- CaMn2As2 (space group P-3m1): SevenNet-l3i5 (machine-learned potential) (remark: not the ground state) lowest optical phonon at the zone centre (negative if imaginary) 92.20 cm⁻¹
- MgHg2BeTe4 (space group P-4m2): DFT-PBEsol lowest optical phonon at the zone centre (negative if imaginary) 23.25 cm⁻¹
- Al3B2As5 (space group R3m), +2.4% biaxial strain in the (10-10) plane: PET-OMat-S (machine-learned potential) lowest optical phonon at the zone centre (negative if imaginary) 55.49 cm⁻¹
- PbGe2Te3 (space group Cm), -1% biaxial strain in the (001) plane: DFT-r2SCAN lowest optical phonon at the zone centre (negative if imaginary) 46.29 cm⁻¹
- TiSe (space group P63/mmc): DFT-PBEsol lowest optical phonon at the zone centre (negative if imaginary) 174.6 cm⁻¹
- NiBi2 (space group C2/m), +1.6% uniaxial strain along [001]: DFT-PBEsol lowest optical phonon at the zone centre (negative if imaginary) 53.97 cm⁻¹
- Zr2Nb2CN3 (space group Cmmm): MACE-MPA-0 (machine-learned potential) lowest optical phonon at the zone centre (negative if imaginary) 37.06 cm⁻¹
- graphite (C) (space group P63/mmc), +1.2% shear strain between [11-20] and [0001]: GFN1-xTB (tight binding) lowest optical phonon at the zone centre (negative if imaginary) 22.04 cm⁻¹
- LaGa6AlN8 (space group P-42m): DFT-PBEsol lowest optical phonon at the zone centre (negative if imaginary) 92.15 cm⁻¹, mean electronic relative permittivity 6.657, mean lattice thermal conductivity at 300 K 19.04 W/(m K), lattice thermal conductivity across the c axis at 300 K 22.56 W/(m K), lattice thermal conductivity along the c axis at 300 K 11.99 W/(m K), mean lattice thermal conductivity at 300 K with a single isotope of each element 19.70 W/(m K)
- Sn4CdTe5 (space group I4/m): DFT-PBEsol lowest optical phonon at the zone centre (negative if imaginary) 17.15 cm⁻¹
- Ti2NbC2Si (space group P63mc): DFT-PBEsol lowest optical phonon at the zone centre (negative if imaginary) 85.87 cm⁻¹, resistivity from phonons at 300 K (in the basal plane) 14.15 μΩ cm, resistivity from phonons at 300 K (along c) 29.06 μΩ cm, electron-phonon coupling constant λ 0.268, electrons' mean free path at 300 K 11.06 nm
- PrYO2 (space group R-3m): MACE-MPA-0 (machine-learned potential) lowest optical phonon at the zone centre (negative if imaginary) 87.44 cm⁻¹
- Zr2Pt2Se7Te (space group P3m1): HSE06+D3(BJ) lowest optical phonon at the zone centre (negative if imaginary) 27.13 cm⁻¹
- HfZrMo4 (space group F-43m), on the lattice of HfZrCo4: DFT-HSE06 lowest optical phonon at the zone centre (negative if imaginary) 181.4 cm⁻¹
- PCl2Br (space group P1): DFT (LDA) lowest optical phonon at the zone centre (negative if imaginary) 65.22 cm⁻¹, mean electronic relative permittivity 4.586, long-wavelength refractive index (mean over directions) 2.141
- Hf6Ga2C (space group P4/mmm): DFT-PBEsol lowest optical phonon at the zone centre (negative if imaginary) 77.11 cm⁻¹
- SrGaAlTe4 (space group P4/nbm): DFT-HSE06 lowest optical phonon at the zone centre (negative if imaginary) 42.31 cm⁻¹
- Cs2PbF6 (space group P-3m1), at 1.5 GPa: DFT-r2SCAN lowest optical phonon at the zone centre (negative if imaginary) 68.00 cm⁻¹, mean electronic relative permittivity 2.423, long-wavelength refractive index (mean over directions) 1.556, birefringence (extraordinary less ordinary index) -0.025
- LaMnSi (space group P4/nmm), on the lattice of LaMnGe: DFT-PBEsol lowest optical phonon at the zone centre (negative if imaginary) 82.68 cm⁻¹
- Sc4Au3In (space group R-3m), -1% biaxial strain in the (10-10) plane: PET-OMat-S (machine-learned potential) lowest optical phonon at the zone centre (negative if imaginary) 11.84 cm⁻¹
- Ga3BP4 (space group P-4m2), +1.5% biaxial strain in the (001) plane: GFN1-xTB (tight binding) lowest optical phonon at the zone centre (negative if imaginary) 74.14 cm⁻¹
- CdBr3 (space group C2): WC lowest optical phonon at the zone centre (negative if imaginary) 25.80 cm⁻¹
- SrPdH4 (space group Immm), +1.5% shear strain between [001] and [100]: DFT-HSE06 lowest optical phonon at the zone centre (negative if imaginary) 102.4 cm⁻¹
- HfTaIn4 (space group P4/mmm): HISS+SOC lowest optical phonon at the zone centre (negative if imaginary) 63.65 cm⁻¹